{"compound": "tetragonal SrGeN₂", "space_group": "I4̄2d", "system": "(301)-oriented surface", "method": "DFT-r2SCAN", "remark": "may be polar", "γ_surf [J m-2]": 1.46}
{"compound": "monoclinic CuZn₇Ta₁₆O₄₈", "space_group": "C2/m", "system": "(010)-oriented surface", "method": "DFT-r2SCAN", "γ_surf [J m-2]": 1.15}
{"compound": "rhombohedral ScZnAsS", "space_group": "R3m", "system": "(101̄4)-oriented surface", "method": "r²SCAN+rVV10", "γ_surf [J m-2]": 0.93}
{"compound": "Zr3Cu4Sn4", "space_group": "I-42m", "system": "(100) surface", "method": "DFT-r2SCAN", "γ_surf [J m-2]": 1.05}
{"compound": "Ta4WGe3", "space_group": "I4/mcm", "system": "(111) surface", "method": "DFT-r2SCAN", "γ_surf [J m-2]": 2.20}
{"compound": "hexagonal InTi₄N₃", "space_group": "P6₃/mmc", "system": "(101̄2)-oriented surface", "method": "DFT-r2SCAN", "γ_surf [J m-2]": 1.94}
{"compound": "MgIn4Al2SiP8", "space_group": "P2", "system": "(120) surface", "method": "r²SCAN+rVV10", "γ_surf [J m-2]": 0.96}
{"compound": "tetragonal Mg₈TcCd₈Sn₁₅As₃₂", "space_group": "P4̄", "system": "(101)-oriented surface", "method": "r²SCAN+rVV10", "γ_surf [J m-2]": 0.75}
{"compound": "monoclinic TiNbGaGe₃", "space_group": "C2", "system": "(101̄)-oriented surface", "method": "DFT-r2SCAN", "γ_surf [J m-2]": 1.59}
{"compound": "monoclinic KGd(CO₃)₂", "space_group": "C2/c", "system": "(001)-oriented surface", "method": "DFT-r2SCAN", "remark": "perhaps lowered by a distortion", "γ_surf [J m-2]": 0.30}
{"compound": "Mg13NbV6F40", "space_group": "Pmmm", "system": "(100) surface", "method": "r²SCAN+U", "γ_surf [J m-2]": 0.79}
{"compound": "perovskite CsCaH₃", "system": "(210)-oriented surface", "method": "r²SCAN+rVV10", "γ_surf [J m-2]": 0.59}
{"compound": "trigonal BaSr₂Mg₂Cu₂P₄", "space_group": "P3̄m1", "system": "(101̄2)-oriented surface", "method": "DFT-r2SCAN", "γ_surf [J m-2]": 0.70}
{"compound": "Hf2Zr5B4N4", "space_group": "R-3m", "system": "(10-17) surface", "method": "DFT-PBEsol", "γ_surf [J m-2]": 2.48}
{"compound": "hexagonal Mn₃Fe₃BP₂", "space_group": "P6̄2m", "system": "(101̄0)-oriented surface", "method": "DFT-r2SCAN", "γ_surf [J m-2]": 1.88}
{"compound": "tetragonal Mg₂SnSiN₄", "space_group": "I4̄2m", "system": "(111)-oriented surface", "method": "DFT-r2SCAN", "remark": "may be polar", "γ_surf [J m-2]": 2.26}
{"compound": "monoclinic La₂TiVO₆", "space_group": "P2₁/c", "system": "(112)-oriented surface", "method": "DFT-r2SCAN", "γ_surf [J m-2]": 1.30}
{"compound": "Hf4Ge2N3", "space_group": "P-3m1", "system": "(0001) surface", "method": "DFT-r2SCAN", "γ_surf [J m-2]": 1.29}
{"compound": "cubic Cu₆GeMoS₈", "space_group": "F4̄3m", "system": "(100)-oriented surface, alternate slab termination", "method": "DFT-r2SCAN", "remark": "may be polar", "γ_surf [J m-2]": 0.92}
{"compound": "rhombohedral YFe₃", "space_group": "R3̄m", "system": "(0001)-oriented surface", "method": "DFT-r2SCAN", "γ_surf [J m-2]": 1.62}
{"compound": "pyrochlore Gd₂Ti₂O₇", "system": "(331)-oriented surface", "method": "DFT-r2SCAN", "γ_surf [J m-2]": 1.17}
{"compound": "rhombohedral NiHf(BO₃)₂", "space_group": "R3̄", "system": "(101̄7)-oriented surface", "method": "DFT-r2SCAN", "γ_surf [J m-2]": 1.09}
{"compound": "Mg4Zn7Al10", "space_group": "P-3", "system": "(10-10) surface", "method": "DFT-r2SCAN", "γ_surf [J m-2]": 0.87}
{"compound": "tetragonal LiGdHg₁₆Be₂Se₂₀", "space_group": "P4̄", "system": "(001)-oriented surface", "method": "DFT-r2SCAN", "γ_surf [J m-2]": 0.24}
{"compound": "Zr15Ag2Hg2Sn", "space_group": "P42/m", "system": "(120) surface", "method": "r²SCAN+rVV10", "γ_surf [J m-2]": 2.03}
{"compound": "monoclinic BiCu₁₆Hg₈Si₇Te₃₁I", "space_group": "Cm", "system": "(111)-oriented surface", "method": "DFT-r2SCAN", "remark": "may be polar", "γ_surf [J m-2]": 0.29}
{"compound": "orthorhombic CuO₂", "space_group": "Pnnm", "system": "(110)-oriented surface", "method": "r²SCAN+U+rVV10", "remark": "may be polar", "γ_surf [J m-2]": 1.42}
{"compound": "Cd2ZnBeS4", "space_group": "I-4", "system": "(102) surface", "method": "r²SCAN+rVV10", "γ_surf [J m-2]": 0.65}
{"compound": "orthorhombic Ta₂BC", "space_group": "Cmcm", "system": "(010)-oriented surface", "method": "DFT-r2SCAN", "γ_surf [J m-2]": 2.01}
{"compound": "monoclinic Ba₂LuBO₂N₂", "space_group": "C2/m", "system": "(110)-oriented surface", "method": "DFT-r2SCAN", "γ_surf [J m-2]": 0.93}
{"compound": "monoclinic Y₄Hf₅N₁₀", "space_group": "P2/m", "system": "(102̄)-oriented surface", "method": "DFT-r2SCAN", "γ_surf [J m-2]": 1.40}
{"compound": "triclinic IrTa₇Nb₇ReO₄₀", "space_group": "P1", "system": "(100)-oriented surface", "method": "DFT-r2SCAN", "remark": "may be polar", "γ_surf [J m-2]": 0.81}